Calculated properties

Compound & Theory & Remark & Log10 of the rate constant in cm³ molecule⁻¹ s⁻¹ (100 °C, high-pressure limit) & Log10 of the rate constant in cm³ molecule⁻¹ s⁻¹ (200 °C, high-pressure limit) & Log10 of the rate constant in cm³ molecule⁻¹ s⁻¹ (300 °C, high-pressure limit) & Log10 of the rate constant in cm³ molecule⁻¹ s⁻¹ (400 °C, high-pressure limit) \\
\hline
the gas-phase ligand exchange Rh(CH2CHCH2)3 + Zn(C2H5)2 → Rh(CH2CHCH2)2(C2H5) + Zn(CH2CHCH2)(C2H5) & transition-state theory with Eckart tunneling on ωB97M-V//ωB97X-D3(BJ) & not checked against measurements; part of the path wasn't followed, so the barrier may be higher; a lower saddle may exist & -21.8 & -20.8 & -20.0 & -19.5 \\
gas-phase proton-transfer reaction HfCl₄ + PH₃ → Hf(PH₂)Cl₃ + HCl & transition-state theory with Eckart tunneling on ωB97M-V//ωB97X-D3(BJ) & this method missed its lab check on rates & -34.1 & -29.5 & -26.5 & -24.3 \\